Calculated properties

r2SCAN meta-GGA gives Ba2AgGa4Sn3 (space group No. 115) a volume-normalised absorption cross-section of a small spherical particle in water over 400–700 nm of 13 μm²/μm³ and a volume-normalised absorption cross-section of a small spherical particle in water over 700–1350 nm of 4.7 μm²/μm³.